With transition-state theory on rev-vdW-DF2//r2SCAN+rVV10, we obtain for the reaction Hf(NMe2)4 → C8H23HfN4* + H* (by C-H scission; Hf(NMe2)4 = tetrakis(dimethylamido)hafnium) at a full inhibitor layer of bis(dimethylamino)dimethylsilane (bound by SiMe2(NMe2)2 → SiC4H12N* + C2H6N*; 1.3 per nm²) on clean (110) facet of W (1.48 nm² supercell, gas pressure 10 Pa) (remark: not checked against measurements; an unconfirmed saddle; the inhibitors move aside, over an unknown barrier; with estimated vibrations) an Arrhenius activation energy of the surface reaction starting from the adsorbed state at 250 °C of 1.47 eV, a log10 of the rate constant from the adsorbed state in s⁻¹ at 250 °C of -5.7, a log10 of the backward rate constant (s⁻¹) at 250 °C of 8.0 and a log10 of the reaction probability at 250 °C of -19.7. With vdW-DF2, we obtain for TiN(111) with a full layer of O in place of the next N layer, with adsorbed HfF4 (1.08 intact molecules per nm²) (remark: not checked against measurements; partly dissociated, with a bond stretched by over 18%; an idealized termination; at best metastable, as a reacted form is lower in r2SCAN+rVV10; a bond of the surface opens) a binding energy to the surface (negative if bound) of -1.47 eV.